Calculated properties

TiV2Pd9 (P4/mmm) by DFT (r2SCAN) => V quadrupolar coupling constant CQ (absolute value) 0.286 MHz, frequency of the uppermost V NQR line 0.061 MHz
magnesium tellurite (Pnma) by DFT (r2SCAN) => shear modulus μ 37.5 GPa, E 92.4 GPa, Poisson ratio 0.23, mass density 4.85 g cm⁻³, B 54.0 GPa, universal anisotropy index (5G_V/GR + KV/KR − 6) 0.92
C13H13N5S (P-1) by r2SCAN+rVV10 => Bader volume averaged over C sites 10.0 Å3, Bader volume averaged over H sites 5.6 Å3, Bader volume averaged over N sites 16.6 Å3, Bader volume averaged over S sites 33.0 Å3
PbTe3 (P4/nmm) by r2SCAN+rVV10 => shortest Pb–Te bond length 3.13 angstrom, NN Te–Te separation 3.18 angstrom
Ca6GaSn2 (P-62m) by DFT (r2SCAN) => electronic DOS at the Fermi energy 0.29 per eV per atom
CaPd12Sn3 (P4/mmm) by DFT (r2SCAN) => interband ε2 at 3 eV 12, interband ε2 at 5 eV 6.0
C12H23NO4 (Cc) by r2SCAN+rVV10 => shortest H–O bond length 1.04 angstrom, shortest H–N bond length 1.05 angstrom, shortest C–H bond length 1.09 angstrom, shortest C–O bond length 1.22 angstrom
Mg3IrIn (P21/m) by DFT (r2SCAN) => EFG Vzz (In) -8.98 ×10²¹ V/m², asymmetry parameter η of the In EFG tensor 0.47, In quadrupolar coupling constant CQ (absolute value) 168 MHz, frequency of the uppermost In NQR line 27.4 MHz
BaPd4Pt (Cmmm) by DFT (r2SCAN) => unscreened Drude plasma energy 4.41 eV, smallest eigenvalue of the unscreened plasma frequency tensor 3.59 eV, lowest plasmon energy 7.22 eV, LSPR quality factor −ε′/ε″ (λ = 633 nm) 0.32, opaque-surface solar absorptance α_sol 39 %, visible light transmittance of a 10 nm film 25 %
ZnMoN2 (P63/mmc) by DFT (r2SCAN) => bulk elastic modulus 276 GPa
NiRhZn (P-3m1) by DFT (r2SCAN) => theoretical energy gap 0.00 eV
MnAu4Zn3 (I4/mmm) by DFT (r2SCAN) => density of states at the Fermi energy including spin-orbit interaction 0.27 per eV per atom
Tl2SrCaBr6 (R3) by r2SCAN+rVV10 shifted to the HSE06 gap => photon energy at which the direct absorption coefficient reaches 1 μm⁻¹ 5.06 eV, theoretical absorption onset energy minus bandgap 0.06 eV, photon energy at which the direct absorption coefficient reaches 10 μm⁻¹ 5.12 eV, direct contribution to the absorption coefficient at 589 nm 0.00 per μm, η_max of an ideal 0.5 μm thick solar cell (direct transitions only) 0.0 %
Ca2IrN2 (I4/mmm) by DFT (r2SCAN) => magnitude of the Ir spin magnetic moment with spin-orbit coupling 0.18 Bohr magnetons
CaNbNi10 (Pmmm) by DFT (r2SCAN) => on-site magnetic moment m_Ca -0.04 Bohr magnetons, on-site magnetic moment m_Nb -0.15 Bohr magnetons
Ag3Au12In (P-6m2) by DFT (r2SCAN) => interband ε2 at 0.5 eV 75, interband ε2 at 0.75 eV 45, interband ε2 at 1 eV 24, interband ε2 at 1.25 eV 17, interband ε2 at 1.5 eV 8.8, interband ε2 at 2 eV 4.7